Relaxed structures from a DFT study of these cases:
- Si(NCO)4 adsorbed on a full inhibitor layer of (dimethylamino)trimethylsilane (bound by SiMe3(NMe2) → SiC5H14N* + ½ H2; 1.9 per nm²) on bare Ru(0001)
- the reaction Si(NCO)4 → Si(NCO)3* + NCO* at a full inhibitor layer of (dimethylamino)trimethylsilane (bound by SiMe3(NMe2) → SiC5H14N* + ½ H2; 1.9 per nm²) on bare Ru(0001)
- the reaction [C5H14NSi]* + Si(NCO)4 → NCO* + [C5H14NSi]Si(NCO)3* at a full inhibitor layer of (dimethylamino)trimethylsilane (bound by SiMe3(NMe2) → SiC5H14N* + ½ H2; 1.9 per nm²) on bare Ru(0001)
- Si(NCO)4 adsorbed on a full inhibitor layer of (dimethylamino)trimethylsilane (bound by SiMe3(NMe2) → SiC5H14N* + ½ H2; 1.9 per nm²), less one molecule per cell, on bare Ru(0001)
- the reaction Si(NCO)4 → Si(NCO)3* + NCO* at a full inhibitor layer of (dimethylamino)trimethylsilane (bound by SiMe3(NMe2) → SiC5H14N* + ½ H2; 1.9 per nm²), less one molecule per cell, on bare Ru(0001)

They can include metastable forms and reference structures, such as a clean host or a free molecule. Learned potentials proposed many of the starting structures, and made any amorphous part.

A slab (C15H42N3Ru100Si3), relaxed in r2SCAN+rVV10 with the first 50 atoms held:
163
Lattice="13.485 0 0 -6.7425 11.6784 0 0 0 25" pbc="T T F"
Ru 0 1.557 6
Ru 2.697 1.557 6
Ru 5.394 1.557 6
Ru 8.091 1.557 6
Ru 10.788 1.557 6
Ru -1.349 3.893 6
Ru 1.348 3.893 6
Ru 4.045 3.893 6
Ru 6.742 3.893 6
Ru 9.439 3.893 6
Ru -2.697 6.229 6
Ru 0 6.229 6
Ru 2.697 6.229 6
Ru 5.394 6.229 6
Ru 8.091 6.229 6
Ru -4.046 8.564 6
Ru -1.349 8.564 6
Ru 1.348 8.564 6
Ru 4.045 8.564 6
Ru 6.742 8.564 6
Ru -5.394 10.9 6
Ru -2.697 10.9 6
Ru 0 10.9 6
Ru 2.697 10.9 6
Ru 5.394 10.9 6
Ru 1.348 0.779 8.126
Ru 4.045 0.779 8.126
Ru 6.742 0.779 8.126
Ru 9.439 0.779 8.126
Ru 12.136 0.779 8.126
Ru 0 3.114 8.126
Ru 2.697 3.114 8.126
Ru 5.394 3.114 8.126
Ru 8.091 3.114 8.126
Ru 10.788 3.114 8.126
Ru -1.349 5.45 8.126
Ru 1.348 5.45 8.126
Ru 4.045 5.45 8.126
Ru 6.742 5.45 8.126
Ru 9.439 5.45 8.126
Ru -2.697 7.786 8.126
Ru 0 7.786 8.126
Ru 2.697 7.786 8.126
Ru 5.394 7.786 8.126
Ru 8.091 7.786 8.126
Ru -4.046 10.121 8.126
Ru -1.349 10.121 8.126
Ru 1.348 10.121 8.126
Ru 4.045 10.121 8.126
Ru 6.742 10.121 8.126
Ru 2.689 1.577 10.245
Ru 5.397 1.575 10.25
Ru 10.789 1.555 10.246
Ru 4.044 3.899 10.238
Ru 0.005 6.226 10.25
Ru 8.08 6.229 10.246
Ru -4.058 8.561 10.248
Ru -1.345 8.56 10.237
Ru 4.04 8.568 10.246
Ru 6.736 8.566 10.233
Ru -5.399 10.9 10.248
Ru -0.001 1.566 10.266
Ru 8.097 1.56 10.252
Ru -1.346 3.89 10.25
Ru 1.343 3.894 10.261
Ru 6.736 3.902 10.253
Ru 9.438 3.893 10.251
Ru -2.696 6.228 10.253
Ru 2.702 6.226 10.258
Ru 5.399 6.226 10.262
Ru 1.342 8.571 10.258
Ru -2.694 10.889 10.265
Ru 0.01 10.884 10.253
Ru 2.686 10.893 10.258
Ru 5.395 10.903 10.253
Ru 12.122 0.741 12.292
Ru 1.371 0.778 12.33
Ru 4.046 0.783 12.278
Ru 6.732 0.788 12.309
Ru 9.463 0.801 12.289
Ru 5.395 3.133 12.286
Ru 8.094 3.091 12.291
Ru 10.749 3.115 12.284
Ru 4.023 5.44 12.291
Ru 9.473 5.428 12.267
Ru -1.363 5.478 12.291
Ru 1.367 5.482 12.297
Ru -2.682 7.809 12.293
Ru -0.006 7.751 12.292
Ru 2.71 7.764 12.289
Ru 5.38 7.8 12.299
Ru 8.127 7.797 12.324
Ru -4.05 10.103 12.29
Ru 4.073 10.123 12.283
Ru 6.724 10.14 12.285
Ru -1.341 10.167 12.341
Ru -0.059 3.149 12.391
Ru 2.682 3.095 12.371
Ru 6.762 5.446 12.404
Ru 1.385 10.084 12.412
C -1.096 11.426 14.089
H 6.394 0.626 14.197
H 1.661 0.998 14.233
C 2.34 1.932 14.164
C 8.698 7.898 14.378
H 4.729 0.162 14.544
H 3.272 1.576 14.628
H -3.83 7.408 14.624
H 5.046 7.89 14.58
H 11.397 2.109 14.724
N -0.256 3.16 14.732
H 7.84 3.507 14.689
N 6.945 5.43 14.709
H -4.717 8.939 14.738
N 1.416 10.047 14.747
H 12.829 1.071 14.837
H 8.988 4.855 14.812
H 3.31 10.975 14.829
H 8.69 0.424 14.895
H 5.495 3.914 14.93
H -1.931 4.436 14.851
H -0.372 5.274 14.899
H 2.15 5.385 14.887
H 4.847 5.559 14.935
H -1.027 7.912 14.868
H 1.364 7.931 14.927
H 2.982 8.644 14.873
C 8.006 4.498 15.14
C -1.09 2.02 15.171
C -0.907 4.386 15.241
C 2.304 11.125 15.237
C 5.676 4.939 15.279
Si 7.333 7.101 15.333
C 1.967 8.775 15.262
Si -0.292 10.28 15.313
Si 1.434 3.014 15.362
C 5.743 8.076 15.414
H 5.958 9.148 15.402
C 2.126 4.702 15.744
C -1.122 8.649 15.672
H -2.193 8.839 15.799
H 3.157 4.569 16.082
H 8.01 4.382 16.232
H 12.288 2.003 16.264
H -0.951 4.384 16.341
H 5.196 7.84 16.333
H 2.361 11.122 16.334
H 5.707 4.937 16.38
H 2.015 8.782 16.362
H 1.57 5.169 16.562
H -0.742 8.221 16.605
H 6.871 0.516 16.894
H 1.052 1.096 16.947
C 1.373 2.137 17.029
C -0.248 11.172 16.972
C 7.885 6.899 17.126
H 8.882 6.463 17.21
H -1.272 11.227 17.355
H 2.383 2.135 17.452
H 7.932 7.9 17.569
H 7.198 6.308 17.738
H 0.348 10.645 17.722
H 0.724 2.638 17.753

A slab (C15H42N3Ru100Si3), relaxed in r2SCAN+rVV10 with the first 50 atoms held:
163
Lattice="13.485 0 0 -6.7425 11.6784 0 0 0 25" pbc="T T F"
Ru 0 1.557 6
Ru 2.697 1.557 6
Ru 5.394 1.557 6
Ru 8.091 1.557 6
Ru 10.788 1.557 6
Ru -1.349 3.893 6
Ru 1.348 3.893 6
Ru 4.045 3.893 6
Ru 6.742 3.893 6
Ru 9.439 3.893 6
Ru -2.697 6.229 6
Ru 0 6.229 6
Ru 2.697 6.229 6
Ru 5.394 6.229 6
Ru 8.091 6.229 6
Ru -4.046 8.564 6
Ru -1.349 8.564 6
Ru 1.348 8.564 6
Ru 4.045 8.564 6
Ru 6.742 8.564 6
Ru -5.394 10.9 6
Ru -2.697 10.9 6
Ru 0 10.9 6
Ru 2.697 10.9 6
Ru 5.394 10.9 6
Ru 1.348 0.779 8.126
Ru 4.045 0.779 8.126
Ru 6.742 0.779 8.126
Ru 9.439 0.779 8.126
Ru 12.136 0.779 8.126
Ru 0 3.114 8.126
Ru 2.697 3.114 8.126
Ru 5.394 3.114 8.126
Ru 8.091 3.114 8.126
Ru 10.788 3.114 8.126
Ru -1.349 5.45 8.126
Ru 1.348 5.45 8.126
Ru 4.045 5.45 8.126
Ru 6.742 5.45 8.126
Ru 9.439 5.45 8.126
Ru -2.697 7.786 8.126
Ru 0 7.786 8.126
Ru 2.697 7.786 8.126
Ru 5.394 7.786 8.126
Ru 8.091 7.786 8.126
Ru -4.046 10.121 8.126
Ru -1.349 10.121 8.126
Ru 1.348 10.121 8.126
Ru 4.045 10.121 8.126
Ru 6.742 10.121 8.126
Ru 2.673 1.549 10.23
Ru -0.013 1.552 10.248
Ru 8.092 1.553 10.24
Ru 10.787 1.556 10.248
Ru -1.358 3.896 10.243
Ru 4.045 3.895 10.238
Ru 6.731 3.895 10.248
Ru 0 6.228 10.248
Ru 2.692 6.224 10.249
Ru 8.083 6.228 10.237
Ru -4.049 8.561 10.232
Ru 4.042 8.563 10.249
Ru 6.743 8.552 10.245
Ru -5.389 10.904 10.239
Ru -2.689 10.9 10.213
Ru 5.409 1.558 10.259
Ru 1.341 3.904 10.25
Ru 9.439 3.896 10.254
Ru -2.712 6.232 10.267
Ru 5.405 6.232 10.259
Ru -1.352 8.566 10.261
Ru 1.346 8.572 10.253
Ru 0.023 10.9 10.265
Ru 2.683 10.898 10.268
Ru 5.385 10.907 10.252
Ru 3.998 0.793 12.269
Ru 9.46 0.802 12.297
Ru 12.108 0.779 12.294
Ru -0.052 3.141 12.31
Ru 2.692 3.112 12.305
Ru 5.39 3.107 12.276
Ru 8.086 3.071 12.289
Ru 10.769 3.109 12.291
Ru -1.383 5.469 12.296
Ru 1.357 5.474 12.293
Ru 4.022 5.453 12.283
Ru 9.477 5.454 12.292
Ru -0.028 7.749 12.292
Ru 2.716 7.747 12.279
Ru -2.667 7.76 12.313
Ru 5.348 7.775 12.306
Ru -4.086 10.071 12.316
Ru -1.366 10.135 12.317
Ru 4.063 10.121 12.288
Ru 6.752 10.14 12.317
Ru 6.705 0.733 12.37
Ru 1.347 0.83 12.364
Ru 6.738 5.399 12.383
Ru 1.404 10.077 12.406
Ru 8.061 7.801 12.52
C -5.271 9.409 13.829
C 2.436 1.585 14.056
H 7.172 9.913 14.093
H 2.778 2.691 14.169
H -1.342 10.495 14.223
C -0.81 11.523 14.185
H 3.38 1.012 14.268
H -0.163 3.737 14.268
H 7.613 3.234 14.538
N 6.844 5.199 14.577
Si 7.41 6.956 14.649
H 5.188 0.493 14.666
H 8.853 4.517 14.671
H 1.677 7.762 14.693
H 3.551 9.186 14.71
N 1.561 9.875 14.722
H 0.027 8.4 14.829
H -4.827 9.428 14.829
H 5.308 3.794 14.89
H 4.764 5.479 14.871
H 3.39 10.941 14.899
C 7.849 4.221 14.985
H 5.03 7.72 14.999
H 8.97 1.374 15.065
H 13.035 0.205 15.207
H 1.947 4.726 15.177
C 5.572 4.819 15.196
C 1.065 8.549 15.151
C 2.96 9.98 15.182
H -1.026 2.525 15.292
C -0.36 3.386 15.338
Si 0.546 11.207 15.403
H -3.75 6.516 15.549
C 5.97 7.785 15.557
H 6.171 8.844 15.727
Si 1.585 1.548 15.756
H -0.899 4.241 15.767
C 8.373 0.962 15.884
C 8.799 6.916 15.942
C 0.265 0.264 16.033
N 0.856 3.108 16.034
H 7.853 4.088 16.077
C 1.687 4.293 16.162
H 1.118 8.44 16.242
H -6.026 10.955 16.15
H 7.728 1.758 16.263
H 5.647 4.847 16.293
H -4.486 7.931 16.292
H 3.034 9.853 16.273
H 5.814 7.309 16.531
H 9.042 0.672 16.699
H 2.615 4.059 16.687
H 1.157 5.064 16.732
H 8.502 6.325 16.816
H 3.381 0.291 16.869
H 3.782 2.004 16.865
H -0.941 9.807 16.873
H -0.272 0.5 16.956
C 2.962 1.293 17
C -0.223 10.617 17.016
H -0.763 11.457 17.464
H 0.522 10.288 17.746
H 2.604 1.374 18.029

A slab (C19H42N7O4Ru100Si4), relaxed in r2SCAN+rVV10 with the first 50 atoms held:
176
Lattice="13.485 0 0 -6.7425 11.6784 0 0 0 30" pbc="T T F"
Ru 0 1.557 6
Ru 2.697 1.557 6
Ru 5.394 1.557 6
Ru 8.091 1.557 6
Ru 10.788 1.557 6
Ru -1.349 3.893 6
Ru 1.348 3.893 6
Ru 4.045 3.893 6
Ru 6.742 3.893 6
Ru 9.439 3.893 6
Ru -2.697 6.229 6
Ru 0 6.229 6
Ru 2.697 6.229 6
Ru 5.394 6.229 6
Ru 8.091 6.229 6
Ru -4.046 8.564 6
Ru -1.349 8.564 6
Ru 1.348 8.564 6
Ru 4.045 8.564 6
Ru 6.742 8.564 6
Ru -5.394 10.9 6
Ru -2.697 10.9 6
Ru 0 10.9 6
Ru 2.697 10.9 6
Ru 5.394 10.9 6
Ru 1.348 0.779 8.126
Ru 4.045 0.779 8.126
Ru 6.742 0.779 8.126
Ru 9.439 0.779 8.126
Ru 12.136 0.779 8.126
Ru 0 3.114 8.126
Ru 2.697 3.114 8.126
Ru 5.394 3.114 8.126
Ru 8.091 3.114 8.126
Ru 10.788 3.114 8.126
Ru -1.349 5.45 8.126
Ru 1.348 5.45 8.126
Ru 4.045 5.45 8.126
Ru 6.742 5.45 8.126
Ru 9.439 5.45 8.126
Ru -2.697 7.786 8.126
Ru 0 7.786 8.126
Ru 2.697 7.786 8.126
Ru 5.394 7.786 8.126
Ru 8.091 7.786 8.126
Ru -4.046 10.121 8.126
Ru -1.349 10.121 8.126
Ru 1.348 10.121 8.126
Ru 4.045 10.121 8.126
Ru 6.742 10.121 8.126
Ru 1.352 3.891 10.239
Ru 4.048 3.894 10.244
Ru 9.446 3.894 10.236
Ru 2.697 6.228 10.249
Ru 8.089 6.212 10.234
Ru -1.344 8.559 10.239
Ru 4.036 8.574 10.242
Ru 6.739 8.555 10.243
Ru -2.688 10.899 10.247
Ru 0.009 1.555 10.252
Ru 2.694 1.559 10.269
Ru 5.395 1.571 10.26
Ru 8.096 1.562 10.251
Ru 10.791 1.557 10.262
Ru -1.344 3.901 10.259
Ru 6.734 3.904 10.255
Ru -2.693 6.223 10.269
Ru -0.006 6.223 10.261
Ru 5.399 6.224 10.254
Ru -4.047 8.553 10.258
Ru 1.348 8.575 10.254
Ru -5.401 10.923 10.262
Ru 0.011 10.896 10.252
Ru 2.692 10.895 10.261
Ru 5.392 10.903 10.256
Ru 4.074 0.772 12.321
Ru 6.781 0.829 12.277
Ru 9.47 0.805 12.3
Ru 12.112 0.779 12.293
Ru 0.011 3.106 12.284
Ru 2.72 3.139 12.3
Ru 5.393 3.123 12.3
Ru 8.106 3.099 12.283
Ru 10.78 3.083 12.288
Ru 4.014 5.448 12.298
Ru 9.432 5.432 12.278
Ru 1.386 5.452 12.284
Ru -2.708 7.807 12.318
Ru 0.029 7.789 12.276
Ru 2.71 7.764 12.282
Ru 5.325 7.789 12.284
Ru 8.067 7.815 12.293
Ru -4.051 10.116 12.262
Ru 4.049 10.127 12.298
Ru 6.721 10.069 12.317
Ru -1.356 10.17 12.305
Ru 1.345 0.816 12.413
Ru -1.337 5.43 12.378
Ru 6.754 5.467 12.396
Ru 1.339 10.13 12.405
C 7.715 8.726 14.182
C -1.818 11.001 14.227
H 4.557 0.39 14.303
H 6.942 9.544 14.304
C -2.048 6.63 14.542
C 1.335 0.506 14.58
H -0.542 2.398 14.612
H 1.56 3.744 14.593
H 9.137 5.549 14.592
N -1.455 5.583 14.61
O -2.647 7.686 14.633
H -0.047 8.2 14.606
H -4.841 9.109 14.632
H 8.313 3.968 14.691
N 7.015 5.642 14.694
H 1.72 7.948 14.694
N 1.108 9.977 14.706
H -2.594 10.375 14.693
H -4.694 11.347 14.708
H 0.353 0.057 14.79
H 7.691 1.453 14.803
H 4.515 7.641 14.847
H 6.02 3.82 15.015
C 8.296 5.004 15.049
H 3.181 9.754 14.984
H 4.967 5.236 15.071
C 0.889 8.561 15.06
H 2.616 11.422 15.084
H 3.786 2.61 15.222
Si 6.99 7.388 15.273
Si -0.293 10.993 15.303
H 0.477 4.874 15.417
C 5.949 4.857 15.356
C 2.374 10.394 15.351
C 7.131 1.023 15.642
C 1.228 4.101 15.577
C -0.713 2.596 15.678
C 5.21 7.794 15.682
H -1.4 3.44 15.754
H 6.307 1.705 15.864
H 5.163 8.851 15.958
Si 1.783 1.43 16.088
H 12.361 1.692 16.127
H 2.092 4.481 16.122
H 8.462 4.999 16.136
H 0.804 8.424 16.147
C 3.5 2.135 16.167
H 4.174 1.288 16.325
N 0.609 2.939 16.327
H 2.314 10.297 16.446
H 7.79 0.994 16.515
H 6.057 4.881 16.453
H 4.858 7.204 16.533
H 9.028 7.338 16.722
C 7.953 7.432 16.883
H -1.346 9.332 16.856
H 3.671 2.833 16.987
C -0.809 10.277 16.964
H 7.776 8.41 17.341
H -1.495 10.988 17.437
H -4.57 11.181 17.486
C 1.492 0.354 17.594
H 7.639 6.671 17.604
O -1.99 6.781 17.554
H -6.26 11.616 17.625
C -1.271 5.88 17.698
H 0.026 10.128 17.654
N -0.505 4.98 17.904
Si 0.278 3.505 17.993
H 1.711 0.826 18.555
C 11.999 1.509 18.815
N -0.669 2.391 18.822
N 1.739 3.681 18.814
O 11.217 0.651 18.866
C 2.759 4.307 18.94
O 3.766 4.865 19.101

A slab (C19H42N7O4Ru100Si4), relaxed in r2SCAN+rVV10 with the first 50 atoms held:
176
Lattice="13.485 0 0 -6.7425 11.6784 0 0 0 30" pbc="T T F"
Ru 0 1.557 6
Ru 2.697 1.557 6
Ru 5.394 1.557 6
Ru 8.091 1.557 6
Ru 10.788 1.557 6
Ru -1.349 3.893 6
Ru 1.348 3.893 6
Ru 4.045 3.893 6
Ru 6.742 3.893 6
Ru 9.439 3.893 6
Ru -2.697 6.229 6
Ru 0 6.229 6
Ru 2.697 6.229 6
Ru 5.394 6.229 6
Ru 8.091 6.229 6
Ru -4.046 8.564 6
Ru -1.349 8.564 6
Ru 1.348 8.564 6
Ru 4.045 8.564 6
Ru 6.742 8.564 6
Ru -5.394 10.9 6
Ru -2.697 10.9 6
Ru 0 10.9 6
Ru 2.697 10.9 6
Ru 5.394 10.9 6
Ru 1.348 0.779 8.126
Ru 4.045 0.779 8.126
Ru 6.742 0.779 8.126
Ru 9.439 0.779 8.126
Ru 12.136 0.779 8.126
Ru 0 3.114 8.126
Ru 2.697 3.114 8.126
Ru 5.394 3.114 8.126
Ru 8.091 3.114 8.126
Ru 10.788 3.114 8.126
Ru -1.349 5.45 8.126
Ru 1.348 5.45 8.126
Ru 4.045 5.45 8.126
Ru 6.742 5.45 8.126
Ru 9.439 5.45 8.126
Ru -2.697 7.786 8.126
Ru 0 7.786 8.126
Ru 2.697 7.786 8.126
Ru 5.394 7.786 8.126
Ru 8.091 7.786 8.126
Ru -4.046 10.121 8.126
Ru -1.349 10.121 8.126
Ru 1.348 10.121 8.126
Ru 4.045 10.121 8.126
Ru 6.742 10.121 8.126
Ru -0.016 1.555 10.192
Ru 5.402 1.559 10.248
Ru 8.097 1.564 10.221
Ru 10.796 1.554 10.25
Ru 9.433 3.899 10.249
Ru 0.007 6.224 10.244
Ru 6.729 8.549 10.219
Ru -1.346 8.552 10.239
Ru 4.04 8.555 10.247
Ru -2.714 10.905 10.25
Ru 0.015 10.898 10.239
Ru 5.398 10.906 10.25
Ru 2.699 1.544 10.264
Ru -1.347 3.893 10.261
Ru 1.346 3.888 10.262
Ru 4.049 3.879 10.261
Ru 6.739 3.896 10.259
Ru -2.707 6.227 10.255
Ru 2.693 6.23 10.256
Ru 5.395 6.228 10.253
Ru 8.085 6.222 10.259
Ru -4.035 8.569 10.255
Ru 1.347 8.572 10.275
Ru -5.393 10.904 10.262
Ru 2.688 10.9 10.25
Ru 6.727 0.752 12.315
Ru 9.458 0.804 12.282
Ru -0.016 3.133 12.328
Ru 5.383 3.13 12.306
Ru 8.108 3.079 12.283
Ru 10.735 3.127 12.289
Ru 2.728 3.155 12.315
Ru 1.395 5.435 12.297
Ru 4.011 5.45 12.289
Ru 9.435 5.414 12.29
Ru -1.36 5.463 12.316
Ru -2.689 7.775 12.31
Ru -0.007 7.751 12.307
Ru 2.717 7.758 12.292
Ru 8.098 7.807 12.294
Ru -4.047 10.127 12.3
Ru -1.362 10.132 12.283
Ru 4.047 10.146 12.281
Ru 6.734 10.08 12.309
Ru 1.306 0.774 12.4
Ru 12.082 0.762 12.366
Ru 6.733 5.423 12.39
Ru 5.414 7.793 12.353
Ru 1.398 10.129 12.395
Ru 4.075 0.775 12.509
C -0.094 1.504 13.755
N -1.353 6.98 13.918
C 6.709 8.347 14.013
C -1.053 11.573 13.984
H -0.01 2.685 14.06
H 7.854 8.124 14.131
H -1.433 10.467 14.122
H 4.82 0.476 14.429
Si 2.502 0.893 14.362
H 6.645 9.384 14.433
N 6.725 5.466 14.717
H 3.573 9.952 14.707
N 1.482 10.259 14.712
H -0.274 1.167 14.784
H 6.076 3.459 14.764
H 8.376 4.151 14.776
H 1.927 8.197 14.812
H 3.086 11.654 14.815
H 4.775 4.649 14.925
H 8.809 5.866 14.863
H 10.936 2.223 15.007
H 2.513 3.361 14.976
H 0.225 8.586 15.046
H 8.361 1.847 15.064
H 3.743 6.738 15.062
C -1.736 6.837 15.061
H -4.11 10.162 15.129
C 2.836 10.646 15.147
C 5.802 4.424 15.213
C 8.082 5.117 15.198
Si 6.207 7.111 15.322
C 1.238 8.912 15.269
Si 0.248 11.454 15.313
C 2.558 2.4 15.503
H -2.081 3.836 15.534
C -4.298 11.134 15.599
C 4.425 7.089 15.838
C 7.794 1.358 15.858
C 11.052 2.864 15.891
H -5.304 11.096 16.036
H 3.475 2.379 16.104
H 4.128 8.109 16.097
H 7.012 2.044 16.193
H 1.704 2.362 16.188
O -2.08 6.71 16.18
H 2.927 10.585 16.243
H 11.766 0.27 16.284
H 5.862 4.329 16.308
H 8.119 5.056 16.293
H 10.064 2.994 16.353
H 1.396 8.9 16.352
H -3.59 11.266 16.422
H 8.45 1.174 16.713
O 1.485 6.422 16.698
H 4.286 6.477 16.733
H 8.272 7.589 16.683
H -1.145 9.848 16.669
N 12.017 2.279 16.816
N 0.148 4.479 16.848
C 0.82 5.47 16.802
C 7.198 7.501 16.866
C -0.558 10.75 16.854
C 11.726 0.905 17.178
H 6.853 8.465 17.253
H -1.237 11.506 17.26
H 10.727 0.794 17.623
H 0.171 10.522 17.636
H 7.056 6.764 17.66
Si -0.684 3.373 17.831
H 12.46 0.534 17.893
N -1.746 4.264 18.831
C -2.78 4.881 18.775
O 9.704 5.479 18.8
C 1.449 1.981 18.926
N 0.392 2.552 18.862
O 2.459 1.417 19.059

A slab (C14H28N6O4Ru100Si3), relaxed in r2SCAN+rVV10 with the first 50 atoms held:
155
Lattice="13.485 0 0 -6.7425 11.6784 0 0 0 25" pbc="T T F"
Ru 0 1.557 6
Ru 2.697 1.557 6
Ru 5.394 1.557 6
Ru 8.091 1.557 6
Ru 10.788 1.557 6
Ru -1.349 3.893 6
Ru 1.348 3.893 6
Ru 4.045 3.893 6
Ru 6.742 3.893 6
Ru 9.439 3.893 6
Ru -2.697 6.229 6
Ru 0 6.229 6
Ru 2.697 6.229 6
Ru 5.394 6.229 6
Ru 8.091 6.229 6
Ru -4.046 8.564 6
Ru -1.349 8.564 6
Ru 1.348 8.564 6
Ru 4.045 8.564 6
Ru 6.742 8.564 6
Ru -5.394 10.9 6
Ru -2.697 10.9 6
Ru 0 10.9 6
Ru 2.697 10.9 6
Ru 5.394 10.9 6
Ru 1.348 0.779 8.126
Ru 4.045 0.779 8.126
Ru 6.742 0.779 8.126
Ru 9.439 0.779 8.126
Ru 12.136 0.779 8.126
Ru 0 3.114 8.126
Ru 2.697 3.114 8.126
Ru 5.394 3.114 8.126
Ru 8.091 3.114 8.126
Ru 10.788 3.114 8.126
Ru -1.349 5.45 8.126
Ru 1.348 5.45 8.126
Ru 4.045 5.45 8.126
Ru 6.742 5.45 8.126
Ru 9.439 5.45 8.126
Ru -2.697 7.786 8.126
Ru 0 7.786 8.126
Ru 2.697 7.786 8.126
Ru 5.394 7.786 8.126
Ru 8.091 7.786 8.126
Ru -4.046 10.121 8.126
Ru -1.349 10.121 8.126
Ru 1.348 10.121 8.126
Ru 4.045 10.121 8.126
Ru 6.742 10.121 8.126
Ru 8.095 1.539 10.215
Ru 0.008 1.572 10.249
Ru 2.695 1.566 10.233
Ru 5.401 1.571 10.248
Ru 8.078 6.224 10.232
Ru -4.034 8.585 10.239
Ru -1.347 8.558 10.238
Ru 6.72 8.562 10.241
Ru -5.383 10.916 10.236
Ru -2.692 10.891 10.23
Ru 5.381 10.895 10.243
Ru 10.774 1.559 10.253
Ru -1.338 3.889 10.265
Ru 1.35 3.886 10.268
Ru 4.043 3.899 10.263
Ru 6.741 3.89 10.258
Ru 9.437 3.874 10.254
Ru -2.681 6.232 10.254
Ru 0.003 6.227 10.258
Ru 2.695 6.225 10.269
Ru 5.389 6.231 10.255
Ru 1.341 8.566 10.269
Ru 4.038 8.562 10.252
Ru 0.01 10.882 10.252
Ru 2.694 10.887 10.257
Ru 12.132 0.746 12.285
Ru 1.304 0.76 12.332
Ru 4.035 0.769 12.292
Ru 6.704 0.79 12.287
Ru 9.448 0.789 12.288
Ru 2.725 3.122 12.298
Ru 5.355 3.138 12.304
Ru 10.791 3.103 12.297
Ru 4.06 5.449 12.311
Ru 9.417 5.421 12.279
Ru -1.336 5.475 12.289
Ru 1.357 5.463 12.304
Ru -0.029 7.769 12.302
Ru 2.707 7.765 12.303
Ru 5.374 7.788 12.3
Ru 8.11 7.801 12.267
Ru 4.058 10.081 12.285
Ru 6.731 10.138 12.295
Ru -1.323 10.181 12.329
Ru -0.001 3.141 12.408
Ru 8.097 3.105 12.365
Ru 6.789 5.454 12.381
Ru -2.74 7.761 12.358
Ru -4.045 10.126 12.357
Ru 1.383 10.106 12.407
C 0.06 0.204 14.017
N -4.179 7.869 14.03
C -1.171 11.485 14.046
N 8.212 5.331 14.058
H 12.413 0.417 14.155
H 6.277 0.709 14.186
C 8.26 3.934 14.248
C -4.14 9.265 14.213
H 4.625 0.181 14.488
H 6.896 10.87 14.47
H 11.367 2.374 14.74
N -0.094 3.064 14.697
H -1.916 4.141 14.732
N 1.423 10.269 14.694
H 3.195 11.421 14.691
H 8.446 0.719 14.763
H -0.792 7.919 14.799
H 3.02 2.156 14.863
H 1.688 4.187 14.993
H 0.193 5.142 14.967
H 1.654 8.173 14.97
H 3.166 9.101 14.972
C -1.509 3.2 15.125
Si 8.666 6.649 15.089
C 2.181 11.475 15.109
Si 0.623 1.48 15.276
O 8.404 3.371 15.315
C 0.643 4.201 15.305
C 2.12 9.105 15.294
O -4.186 9.82 15.302
Si -0.305 10.356 15.278
C 2.436 1.649 15.637
C -0.942 8.642 15.609
H 2.818 0.627 15.734
H -2.019 8.713 15.785
N 7.334 7.272 15.954
C 6.54 8.173 15.968
O 5.739 9.022 16.047
H -1.597 3.221 16.217
N 9.796 6.145 16.25
H 2.269 11.53 16.201
H 0.579 4.17 16.4
H 2.102 9.161 16.391
H -0.478 8.248 16.518
H 2.588 2.165 16.59
H 6.696 0.618 16.847
H 12.232 0.797 16.799
C -2.641 5.946 16.786
C -0.19 1.025 16.899
C -0.333 11.245 16.925
H 0.304 0.122 17.271
O -1.636 5.73 17.345
H -1.359 11.207 17.305
H -0.074 1.802 17.66
H 0.305 10.767 17.672
